Calculated properties

crystal	space group	theory	result
MgHf2Au2	P4/mbm	r²SCAN	field gradient Vzz (Hf) 17.6 ×10²¹ V/m²; field gradient's asymmetry (Hf) 0.43
K2Au	I4/mcm	r²SCAN	field gradient Vzz (Au) -0.07 ×10²¹ V/m²; field gradient's asymmetry (Au) 0.00
Pt2Cu3Au2	C2/m	r²SCAN	field gradient Vzz (Pt) -4.76 ×10²¹ V/m²; field gradient's asymmetry (Pt) 0.19; field gradient Vzz (Au) 8.17 ×10²¹ V/m²; field gradient's asymmetry (Au) 0.61; quadrupole coupling size (Au) 108 MHz; highest NQR line (Au) 57.3 MHz
NiIrO4	Cmmm	r²SCAN+U	field gradient Vzz (Ir) 29.0 ×10²¹ V/m²; field gradient's asymmetry (Ir) 0.94
La6Ir4Pd	I-42m	r²SCAN	field gradient Vzz (Ir) -18.0 ×10²¹ V/m²; field gradient's asymmetry (Ir) 0.40; quadrupole coupling size (Ir) 356 MHz; highest NQR line (Ir) 182 MHz
Sc4AuZnGa2	R-3m	r²SCAN	field gradient Vzz (Au) 3.90 ×10²¹ V/m²; field gradient's asymmetry (Au) 0.00; quadrupole coupling size (Au) 51.5 MHz; highest NQR line (Au) 25.8 MHz
Pd3Pt2Ag	P4/mmm	r²SCAN	field gradient Vzz (Pt) -1.79 ×10²¹ V/m²; field gradient's asymmetry (Pt) 0.00
YMg2Au2Zn2	R-3m	r²SCAN	field gradient Vzz (Au) 20.6 ×10²¹ V/m²; field gradient's asymmetry (Au) 0.00; quadrupole coupling size (Au) 272 MHz; highest NQR line (Au) 136 MHz
Zr2OsPtBi2	I-42d	r²SCAN	field gradient Vzz (Os) 0.95 ×10²¹ V/m²; field gradient's asymmetry (Os) 0.00
Ca5Pt4Au	P4/mmm	r²SCAN	field gradient Vzz (Au) -0.53 ×10²¹ V/m²; field gradient's asymmetry (Au) 0.00; quadrupole coupling size (Au) 7.06 MHz; highest NQR line (Au) 3.53 MHz
Ti3IrC	Imma	r²SCAN	field gradient Vzz (Ir) -10.8 ×10²¹ V/m²; field gradient's asymmetry (Ir) 0.21; quadrupole coupling size (Ir) 213 MHz; highest NQR line (Ir) 107 MHz
MgHf2CoIr2Al2	P-4m2	r²SCAN	field gradient Vzz (Hf) -8.32 ×10²¹ V/m²
Sc4Cu3Au	Pmmm	r²SCAN	field gradient Vzz (Au) 9.00 ×10²¹ V/m²; field gradient's asymmetry (Au) 0.17; quadrupole coupling size (Au) 119 MHz; highest NQR line (Au) 59.8 MHz
NbCoAu	Cmcm	r²SCAN	field gradient Vzz (Au) -12.9 ×10²¹ V/m²; field gradient's asymmetry (Au) 0.05; quadrupole coupling size (Au) 171 MHz; highest NQR line (Au) 85.4 MHz
Pd14PtZn	P4/mmm	r²SCAN	field gradient Vzz (Pt) 2.05 ×10²¹ V/m²; field gradient's asymmetry (Pt) 0.00
Zr2CoIr	Amm2	r²SCAN	field gradient Vzz (Ir) -23.7 ×10²¹ V/m²; field gradient's asymmetry (Ir) 0.45